Calculated properties

Sr5Al3F19 in I4/m by r²SCAN shifted to the HSE06 gap -> absorption threshold for vertical transitions at α = 1 μm⁻¹ 9.38 eV, calculated offset of the absorption onset above the band gap 0.08 eV, absorption threshold for vertical transitions at α = 10 μm⁻¹ 10.69 eV, direct absorption coefficient at 589 nm 0.00 per μm, η$_{max}$ of an ideal 0.5 μm thick solar cell (direct transitions only) 0.0 %
La$_4$Hf$_3$O$_{12}$ in P-1 by r²SCAN shifted to the HSE06 gap -> absorption threshold for vertical transitions at α = 1 μm⁻¹ 5.65 eV, calculated offset of the absorption onset above the band gap 0.38 eV, absorption threshold for vertical transitions at α = 10 μm⁻¹ 6.24 eV, direct absorption coefficient at 589 nm 0.00 per μm, η$_{max}$ of an ideal 0.5 μm thick solar cell (direct transitions only) 0.0 %
IO$_3$ in P-1 by r²SCAN+rVV10 shifted to the HSE06 gap -> absorption threshold for vertical transitions at α = 1 μm⁻¹ 3.53 eV, calculated offset of the absorption onset above the band gap 0.06 eV, absorption threshold for vertical transitions at α = 10 μm⁻¹ 3.75 eV, direct absorption coefficient at 589 nm 0.00 per μm, η$_{max}$ of an ideal 0.5 μm thick solar cell (direct transitions only) 1.1 %
NpHCl$_5$ in C2/c by r²SCAN+rVV10 shifted to the HSE06 gap -> absorption threshold for vertical transitions at α = 1 μm⁻¹ 3.35 eV, calculated offset of the absorption onset above the band gap 0.24 eV, absorption threshold for vertical transitions at α = 10 μm⁻¹ 4.58 eV, direct absorption coefficient at 589 nm 0.00 per μm, η$_{max}$ of an ideal 0.5 μm thick solar cell (direct transitions only) 1.9 %
Na$_3$LiZr$_2$O$_6$ in C2/m by r²SCAN shifted to the HSE06 gap -> absorption threshold for vertical transitions at α = 1 μm⁻¹ 6.30 eV, calculated offset of the absorption onset above the band gap 0.23 eV, absorption threshold for vertical transitions at α = 10 μm⁻¹ 6.61 eV, direct absorption coefficient at 589 nm 0.00 per μm, η$_{max}$ of an ideal 0.5 μm thick solar cell (direct transitions only) 0.0 %
KCoVCl$_6$ in C2 by r²SCAN+U+rVV10 shifted to the HSE06 gap -> absorption threshold for vertical transitions at α = 1 μm⁻¹ 3.19 eV, calculated offset of the absorption onset above the band gap 0.24 eV, absorption threshold for vertical transitions at α = 10 μm⁻¹ 5.56 eV, direct absorption coefficient at 589 nm 0.00 per μm, η$_{max}$ of an ideal 0.5 μm thick solar cell (direct transitions only) 1.5 %
PbNi2F6 in P-31m by r²SCAN+U shifted to the HSE06 gap -> absorption threshold for vertical transitions at α = 1 μm⁻¹ 5.78 eV, calculated offset of the absorption onset above the band gap 0.12 eV, absorption threshold for vertical transitions at α = 10 μm⁻¹ 6.04 eV, direct absorption coefficient at 589 nm 0.00 per μm, η$_{max}$ of an ideal 0.5 μm thick solar cell (direct transitions only) 0.0 %
Sr$_4$CoMn$_2$O$_9$ in P1 by r²SCAN+U shifted to the HSE06 gap -> absorption threshold for vertical transitions at α = 1 μm⁻¹ 3.76 eV, calculated offset of the absorption onset above the band gap 0.23 eV, absorption threshold for vertical transitions at α = 10 μm⁻¹ 4.42 eV, direct absorption coefficient at 589 nm 0.00 per μm, η$_{max}$ of an ideal 0.5 μm thick solar cell (direct transitions only) 0.5 %
C$_5$H$_8$N$_4$O$_2$ in Pca2$_1$ by r²SCAN+rVV10 shifted to the HSE06 gap -> absorption threshold for vertical transitions at α = 1 μm⁻¹ 6.40 eV, calculated offset of the absorption onset above the band gap 0.00 eV, absorption threshold for vertical transitions at α = 10 μm⁻¹ 6.42 eV, direct absorption coefficient at 589 nm 0.00 per μm, η$_{max}$ of an ideal 0.5 μm thick solar cell (direct transitions only) 0.0 %
Er$_2$(SeO$_3$)$_3$ in P-1 by r²SCAN shifted to the HSE06 gap (remark: 4f levels left out) -> absorption threshold for vertical transitions at α = 1 μm⁻¹ 5.65 eV, calculated offset of the absorption onset above the band gap 0.15 eV, absorption threshold for vertical transitions at α = 10 μm⁻¹ 5.92 eV, direct absorption coefficient at 589 nm 0.00 per μm, η$_{max}$ of an ideal 0.5 μm thick solar cell (direct transitions only) 0.0 %
Rb$_6$HCl$_2$F$_3$ in C2/m by r²SCAN+rVV10 shifted to the HSE06 gap -> absorption threshold for vertical transitions at α = 1 μm⁻¹ 5.08 eV, calculated offset of the absorption onset above the band gap 0.35 eV, absorption threshold for vertical transitions at α = 10 μm⁻¹ 5.18 eV, direct absorption coefficient at 589 nm 0.00 per μm, η$_{max}$ of an ideal 0.5 μm thick solar cell (direct transitions only) 0.0 %
BaTiF$_5$ in C2/c by r²SCAN+U shifted to the HSE06 gap -> absorption threshold for vertical transitions at α = 1 μm⁻¹ 5.39 eV, calculated offset of the absorption onset above the band gap 1.82 eV, absorption threshold for vertical transitions at α = 10 μm⁻¹ 8.21 eV, direct absorption coefficient at 589 nm 0.00 per μm, η$_{max}$ of an ideal 0.5 μm thick solar cell (direct transitions only) 0.0 %